DFT results

DFT-PBEsol predicts that NbSnS4 in P2/m has a density of states within about 0.4 eV of the Fermi energy of 0.369 states/eV per atom.
DFT-HSE06 predicts that La6Al3Ga2Ge in C2 has a density of states within about 0.4 eV of the Fermi energy of 0.708 states/eV per atom and an ω_max(Γ) of the simulation cell of 273.6 cm-1.
DFT (LDA) gives CoRhSi4 in P4/mmm a density of states within about 0.4 eV of the Fermi energy of 0.281 states/eV per atom.
r2SCAN+SOC gives Zr8AgAuIn2 in C2/m (+3% biaxial strain in the (001) plane) a density of states within about 0.4 eV of the Fermi energy of 0.956 states/eV per atom and an avg. in-plane stress (+ = tension) of 0.677 GPa.
DFT-HSE06 gives La4Pt2CuAg5 in Fmm2 a density of states within about 0.4 eV of the Fermi energy of 0.560 states/eV per atom.
optB88-vdW gives Y2ScRh3Ni3In3 in Imm2 (-0.5% biaxial strain in the (010) plane) a density of states within about 0.4 eV of the Fermi energy of 0.659 states/eV per atom.
DFT-r2SCAN gives BaCo2Sb2 in Fmmm a density of states within about 0.4 eV of the Fermi energy of 0.676 states/eV per atom, a spin polarization P close to the Fermi level of -17.22 % and a maximum spin magnetic moment on a single atom of 1.097 μB.
r2SCAN+SOC predicts that Ta2Nb4Mo5W in I4/mmm has a density of states within about 0.4 eV of the Fermi energy of 0.714 states/eV per atom and an energy of mixing ΔE_mix (reference states: TaNb2Mo3 and TaNb2W3, both in space group P4/mmm) of -0.661 meV/atom.
mBEEF predicts that geversite (platinum diantimonide) (-2.25% biaxial strain in the (001) plane) has a density of states within about 0.4 eV of the Fermi energy of 0.137 states/eV per atom, a strain energy of 21.19 meV/atom and an avg. in-plane stress (+ = tension) of -7.115 GPa.
AM05+U gives dicalcium cuprate in Immm a density of states within about 0.4 eV of the Fermi energy of 0.136 states/eV per atom.
DFT-HSE06 gives RhInSn in Ima2 a density of states within about 0.4 eV of the Fermi energy of 0.376 states/eV per atom, an ω_max(Γ) of the simulation cell of 228.1 cm-1 and an energy of mixing ΔE_mix (reference states: RhSn2 and RhIn2, both in space group I4/mcm) of 5.873 meV/atom.
DFT-PBEsol gives Rh2NiAl3 in P4/mmm a density of states within about 0.4 eV of the Fermi energy of 0.391 states/eV per atom.